First-principles data

Sr2Mg4CuAu (space group C2/m), 2:2 superlattice
functional: GGA-PBEsol
formation energy: -0.3 eV per atom